DFT results

Within r²SCAN+rVV10, CsK2SbS4 (I-42m, No. 121) is found to have an electron effective mass in the ab plane of 1.4 mₑ and an electron effective mass me* along the c direction of 1.1 mₑ.

Ag2NiAlF7 (Imma, No. 74) was studied in r²SCAN+U, where its a-axis electron effective mass equals 0.55 mₑ, its effective electron mass in the b direction equals 0.57 mₑ and its electron effective mass me* along the c direction equals 0.59 mₑ.

Within DFT (r2SCAN), CaLa2TiO6 (R-3, No. 148) is found to have an electron effective mass in the ab plane of 2.9 mₑ and an electron effective mass me* along the c direction of 2.3 mₑ.

Within r²SCAN+rVV10, C17H9ClO3 (P-1, No. 2) is found to have an electron effective mass at 17° from the b axis of 3.2 mₑ and an electron m* at 5° relative to the a axis of 8.4 mₑ.